Calculated properties

Formula, Symmetry, Case, Method, Remark, Result
Ca3TeO6, P21/c, -, HSE06, -, static relative permittivity 14.3
MgMo2O4, Fd-3m, temperature: 300, r²SCAN+U, -, "four-phonon contribution to the total scattering rate of heat-carrying phonons at 300 K (BTE, r2SCAN+U) 3.1 %; MFP above which phonons contribute half of κL at 300 K from the Boltzmann transport equation with r²SCAN+U 117.0 nm"
LN-type zinc metastannate, -, -, r²SCAN+rVV10, -, magnetization M 0.00 μ_B/atom
Li8SiO6, P63cm, -, r²SCAN+rVV10, -, shear modulus of elasticity 63 GPa; Young modulus 151 GPa
Ba2Mg3F10, C2/m, (100) face, r²SCAN, -, ionization energy 8.06 eV
SnAsSe, Pnna, (001) face, r²SCAN+rVV10, -, E_surf 0.15 J m-2
Ti5Nb3, P4/mmm, -, GGA-PBEsol, -, enthalpy of formation 0.07 eV atom⁻¹
CuHg2GaSe4, I-4, temperature: 300, r²SCAN+rVV10, without scattering by electrons, "LTC in the direction of easiest heat flow at 300 K from the phonon Boltzmann equation at the r2SCAN level 0.80 W m-1 K-1; average lattice thermal conductivity κL at 300 K without isotope scattering (Boltzmann transport equation, r2SCAN) 0.77 W m-1 K-1; lattice thermal conductivity along the a axis at 300 K from the Boltzmann transport equation with r2SCAN 0.75 W m-1 K-1; BTE-calculated b-direction phonon thermal conductivity κph at 300 K in r2SCAN 0.75 W m-1 K-1; lattice thermal conductivity κL in the c direction at 300 K from the phonon BTE with the r2SCAN functional 0.80 W m-1 K-1"
Er2Rh12Ge7, P-6, -, r²SCAN, -, volumetric mass density 10.62 g cm⁻³; decomposition energy ΔEd (compound minus competing phases) -3 meV per atom; density of states at the Fermi level 0.33 per eV per atom
SmZnAsO, P4/nmm, -, Boltzmann equation in r²SCAN, -, "off-diagonal fraction κOD/κL at 300 K (BTE, r2SCAN) 2.00 %; ratio of largest to smallest principal lattice thermal conductivity at 300 K from the phonon Boltzmann equation at the r²SCAN level 2.66; lattice thermal conductivity along the least conductive direction at 300 K (BTE, r2SCAN) 2.90 W m-1 K-1; mean phonon Γ/ω at 300 K (r2SCAN BTE) 1.90 %; directionally averaged lattice thermal conductivity κL at 300 K from the r2SCAN phonon BTE 6.12 W m-1 K-1; r2SCAN orientationally averaged lattice thermal conductivity κ_lat for 20 nm grains at 300 K 2.91 W m-1 K-1"
Nd3As2Se, Immm, -, r²SCAN, 4f moments left out, magnetization M 0.00 μ_B/atom
Bi4Sb3Te, Pm, -, r²SCAN, -, ρ(300 K) 94.7 μΩ cm
ilmenite potassium metaantimonate, -, -, DD-r²SCANH with spin-orbit coupling, -, DD-r2SCANH minimum direct gap minus fundamental gap 0.18 eV
LaBi3Ti3O12, Pc, -, "r²SCAN, static, by perturbation theory", -, max. static d_eff (all polarizations parallel) 8.99 pm/V; static powder d_eff 4.27 pm/V
CrMnB2, Amm2, -, GGA-PBEsol, -, shear modulus of elasticity 213 GPa; Young modulus 514 GPa
Cr2GaC MAX phase, P63/mmc, -, "PBEsol, quasi-harmonic to first order", -, mean linear thermal expansivity at 300 K calculated with the PBEsol functional 9.0 ×10⁻⁶ K⁻¹; PBEsol mean coefficient of linear thermal expansion (CLTE) between 300 and 1000 K 10.5 ×10⁻⁶ K⁻¹; average Grüneisen parameter at 300 K (PBEsol) 1.65; thermal pressure coefficient αK_T at 300 K (PBEsol) 5.12 MPa/K
tristrontium aluminate (Sr3Al2O6), P1, -, HSE06, -, static relative permittivity 8.3
Mn6RhPt, P4/mmm, -, r²SCAN, -, incompressibility 123 GPa
Y4In4O11, P1, -, r²SCAN, -, shear modulus of elasticity 59 GPa; Young modulus 155 GPa
indium disilicate (In2Si2O7), P21/c, -, G0W0 from r²SCAN (with r²SCAN's spin-orbit coupling added), -, theoretical minimum direct band gap (G0W0+SOC) 5.74 eV; theoretical difference between the direct and fundamental band gaps (G0W0+SOC) 0.00 eV
TiGeO4, Cmmm, -, TASK, -, theoretical energy difference ΔEg between the smallest direct and fundamental band gaps in TASK 0.00 eV
Sc5S2, C2/c, -, r²SCAN, -, volume 20.3 Å³ per atom
Te2SO7, Pmn21, -, G0W0 with the Bethe-Salpeter equation (from r²SCAN), -, theoretical G0W0+BSE optical gap 5.11 eV; G0W0-BSE energy of the first direct exciton 5.19 eV; theoretical binding energy of the exciton associated with the optical gap 0.67 eV
Ti6IrGa, Pm-3, -, LDA, -, magnetization M 0.00 μ_B/atom